Calculated properties

We ran r2SCAN+rVV10 on a fcc Au(110)/cubic Ag2O(110) junction, fit 2 and found that its shortest nearest-neighbor distance across the interface is 2.58 angstrom and its interfacial dipole shift is 0.318 eV. We ran r2SCAN+rVV10 on a δ-NbN(100)/orthorhombic KNbO3(010) junction and found that its shortest nearest-neighbor distance across the interface is 1.98 angstrom and its interfacial dipole shift is -1.05 eV. When a hexagonal Hf2S(0001)/rhombohedral NaInSe2(10-14) junction is calculated with r2SCAN+rVV10, the shortest nearest-neighbor distance across the interface is 2.62 angstrom and the interfacial dipole shift is 0.906 eV. When a hexagonal Hf2S(0001)/trigonal CaI2(0001) junction is calculated with r2SCAN+rVV10, the shortest nearest-neighbor distance across the interface is 3.23 angstrom and the interfacial dipole shift is 1.34 eV. We ran r2SCAN+rVV10 on a cubic NiAl(110)/rhombohedral KTbS2(10-14) junction and found that its shortest nearest-neighbor distance across the interface is 2.45 angstrom and its interfacial dipole shift is 1.51 eV. We ran r2SCAN+rVV10 on a CsCl-type NdZn(111)/orthorhombic AlInN2(100) [wurtzite (11-20)] junction, fit 2 and found that its shortest nearest-neighbor distance across the interface is 1.95 angstrom and its interfacial dipole shift is -0.352 eV. When Pm-3m CoAl(100) on C2/m Gd3BiO3(100) is calculated with r2SCAN+rVV10, the shortest nearest-neighbor distance across the interface is 1.97 angstrom and the interfacial dipole shift is 1.54 eV. When a hexagonal VB2(10-12)/trigonal Te(10-10) junction is calculated with r2SCAN+rVV10, the shortest nearest-neighbor distance across the interface is 2.20 angstrom and the interfacial dipole shift is -0.654 eV.